Computed values

Within r²SCAN, Bi₂Pd₇Ca (space group I4/mmm, #139) is found to have an absorption cross section per unit volume of a small sphere in water from 400 to 700 nm of 17 μm²/μm³ and an absorption cross section per unit volume of a small sphere in water from 700 to 1350 nm of 5.4 μm²/μm³.

Mg3Ag4Ga4 (space group C2/m) was studied in r²SCAN, where its absorption cross section per unit volume of a small sphere in water from 400 to 700 nm equals 10 μm²/μm³ and its absorption cross section per unit volume of a small sphere in water from 700 to 1350 nm equals 3.4 μm²/μm³.